Computed values

* solid solution of 20 mol% GaP in GaAs, Mg-doped at a level of 10^19.2 cm⁻³, grown under hydrogen (10^−1.5 bar, 1000 °C, anion share 0.8) and thermally annealed at 375 °C: HSE (33% exact exchange) defect energies in mass action supersaturation Δμ -0.0479 eV